Ru3Pd2Ni3Ge8 (space group Pm) by r2SCAN-L => density of states within about 0.4 eV of the Fermi level 0.319 states/eV per atom
BiSb5Te8 (space group Immm, orthorhombic) by MVS => density of states within about 0.4 eV of the Fermi level 0.356 states/eV per atom
TiIr2Al8 (space group Immm, orthorhombic) by HSE12 => density of states within about 0.4 eV of the Fermi level 0.198 states/eV per atom
Mo10Si5P (space group I422), As substituting for Si (next to 8 Mo and 2 P), 1 in 15 by PBEsol => density of states within about 0.4 eV of the Fermi level 0.720 states/eV per atom